{"compound": "amorphous InGaZnO₄", "system": "Zn atom (neighbours O at 1.99, 2.04, 2.04, 2.10 and 2.25 Å; nearest metal Zn at 2.83 Å; 3.84 Å from the defect) at an O vacancy (charge +1; the missing O was bonded to 1 In, 1 Ga and 2 Zn; nearest metals Zn at 1.6 Å, Ga at 1.9 Å, Zn at 2.3 Å, In at 3.0 Å and Ga at 3.2 Å)", "method": "r2SCAN", "remark": "a learned potential made the glass; the structure isn't a minimum in HSE06; this form is never the stable one in HSE06", "net s spin on the atom (in its PAW sphere) [electrons]": 0.003, "net p spin on the atom (in its PAW sphere) [electrons]": 0.002, "net d spin on the atom (in its PAW sphere) [electrons]": 0.001}